EAM (force field) run on Fe2Ni3 (10-11) (space group R-3m, #166), t_film = 8.5 Å finished: surface energy = 1.86 J/m²
DFT (PBE) run on AlVC2 (11-20) (space group R3m, #160), t_film = 4.9 Å (remark: doubtful: it includes the strain energy of another functional's geometry) finished: surface energy = 2.09 J/m²
PET-MAD-S 1.6 (machine-learned potential) run on ThRu2B2 (001) (space group Fddd, #70), t_film = 7.5 Å finished: surface energy = 2.25 J/m²
r2SCAN meta-GGA run on BaAgAs (11-20) (space group P6_3/mmc, #194), t_film = 6.8 Å finished: surface energy = 0.83 J/m²
rev-vdW-DF2 run on orthorhombic dicalcium stannide (001), t_film = 9.6 Å (remark: doubtful: it includes the strain energy of another functional's geometry) finished: surface energy = 1.03 J/m²
PET-OMat-S (machine-learned potential) run on ScYN2 (110) (space group P4/mmm, #123), t_film = 9.4 Å finished: surface energy = 0.92 J/m²
DFT (PBEsol) run on Hf2CN (space group R-3m), (11-20) surface, 9.7 Å film finished: surface energy = 3.57 J/m²
PET-OMat-S (machine-learned potential) run on iron trigallide (001) (space group P4_2/mnm, #136), t_film = 9.7 Å finished: surface energy = 1.51 J/m²
PET-OMat-S (machine-learned potential) run on milotaite (PdSbSe), (001)-oriented surface, t_film = 12.6 Å finished: surface energy = 0.38 J/m²
DFT (PBEsol) run on ZrTiGe2Si2 (100) (space group C2, #5), t_film = 6.5 Å finished: surface energy = 1.74 J/m²
PW91 run on Pb5SSe4 (110) (space group I4/mmm, #139), t_film = 9.1 Å (remark: doubtful: it includes the strain energy of another functional's geometry) finished: surface energy = 0.22 J/m²
DFT (PBEsol) run on Mo (space group Im-3m), (110) surface, 6.7 Å film (remark: doubtful: it includes the strain energy of another functional's geometry) finished: surface energy = 3.23 J/m² [lab value: Mo (bcc, Im-3m): mean surface energy = 2.2 J/m²]
r2SCAN meta-GGA run on WMoN (110) (space group P2/m, #10), t_film = 4.9 Å finished: surface energy = 1.84 J/m²
MACE-MPA-0+D3(BJ) (machine-learned potential) run on InGa2Al2Sb5 (11-20) (space group R3m, #160), t_film = 6.7 Å finished: surface energy = 0.64 J/m²
DFT (PBEsol) run on zinc-blende MgSe (space group F-43m), (110) surface, 10.5 Å film finished: surface energy = 0.51 J/m²
revPBE run on W3Mo2 (100) (space group C2/m, #12), t_film = 6.4 Å (remark: doubtful: it includes the strain energy of another functional's geometry) finished: surface energy = 3.35 J/m²
DFT-LDA run on SnGeTe2 (11-20) (space group C2/m, #12), t_film = 4.3 Å (remark: doubtful: it includes the strain energy of another functional's geometry) finished: surface energy = 0.40 J/m²
DFT (PBEsol) run on Na2Ag3Cl5 (space group C2/m), (010) surface, 3.9 Å film finished: surface energy = 0.21 J/m²
DFT-LDA run on layered hexagonal aluminum nitride (0001) (space group P6_3/mmc, #194), t_film = 10.5 Å (remark: doubtful: it includes the strain energy of another functional's geometry) finished: surface energy = 1.18 J/m²
DFT (PBEsol) run on SnGeO4 (001) (space group P2_1/c, #14), t_film = 5.1 Å finished: surface energy = 1.35 J/m²
DFT-LDA run on CsCl-type ruthenium monosilicide (110), t_film = 16.6 Å (remark: doubtful: it includes the strain energy of another functional's geometry) finished: surface energy = 2.03 J/m²
WC run on NiCu (001) (space group P4/nmm, #129), t_film = 14.1 Å (remark: doubtful: it includes the strain energy of another functional's geometry) finished: surface energy = 1.85 J/m²
DFT (PBE) run on Hg2Zn3S4Se (11-20) (space group R3m, #160), t_film = 4.0 Å (remark: doubtful: it includes the strain energy of another functional's geometry) finished: surface energy = 0.25 J/m²
DFT (PBE) run on Cu2InAl3 (110) (space group Fmm2, #42), t_film = 6.5 Å (remark: doubtful: it includes the strain energy of another functional's geometry) finished: surface energy = 0.96 J/m²
MACE-MPA-0 (machine-learned potential) run on RuCuAl2 (space group Cmme), (110) surface, 6.4 Å film finished: surface energy = 1.59 J/m²
DFT (PBE) run on TiVO4 (space group Cmmm), (010) surface, 13.2 Å film finished: surface energy = 0.21 J/m²
DFT (PBE) run on anosovite-type tantalum(V) nitride (001), t_film = 15.5 Å finished: surface energy = 1.63 J/m²
DFT (PBE) run on orthorhombic lanthanum tantalate (010), t_film = 15.0 Å finished: surface energy = 0.67 J/m²
RPBE run on Ga2NAs (11-20) (space group P3m1, #156), t_film = 7.3 Å (remark: doubtful: it includes the strain energy of another functional's geometry) finished: surface energy = -0.05 J/m²
DFT (PBE) run on Pb2MgSeTe2 (space group I4mm), (110) surface, 12.6 Å film finished: surface energy = 0.12 J/m²
r²SCAN+D3(BJ) run on Al3P2As (100) (space group I-4m2, #119), t_film = 3.9 Å (remark: doubtful: it includes the strain energy of another functional's geometry) finished: surface energy = 0.89 J/m²
DFT (PBEsol) run on CoAg (11-20) (space group P-6m2, #187), t_film = 5.3 Å finished: surface energy = 1.35 J/m²